Calculations on MgPd2Al [P4/mmm] with DFT-r2SCAN yield a field gradient Vzz (Mg) of -0.16 ×10²¹ V/m², a field gradient's asymmetry (Mg) of 0.00, a quadrupole coupling size (Mg) of 0.773 MHz, a highest NQR line (Mg) of 0.232 MHz, a field gradient Vzz (Pd) of 1.15 ×10²¹ V/m² and a field gradient's asymmetry (Pd) of 0.00.